Computed values

a-InGaZnO$_{4}$ at a low density of 5.24 g/cm³, Zn atom (bonded to 5 O at 1.93 to 2.39 Å), defect-free quenched configuration #2
functional: r²SCAN with semicore states
remark: such values missed their lab check; a learned potential made the glass
⁶⁷Zn quadrupolar coupling constant C_Q: -24.0 MHz